First-principles data

crystal	space group	theory	remark	result
Fe4B6O13	Cm	r2SCAN+U	the magnetic order is undecided	highest magnetic moment on any atom 3.30 μB; magnetization 0.00 T
CaLu2O4	Fd-3m	HSEsol	-	theoretical band gap E_g 5.4 eV
tetragonal ordered BeTe0.5Se0.5	P-4m2	r2SCAN meta-GGA	-	magnetization M 0.0 μ_B/atom
monoclinic InAl5Sb6	Cm	r2SCAN+rVV10	-	cell volume per atom 30 Å3/atom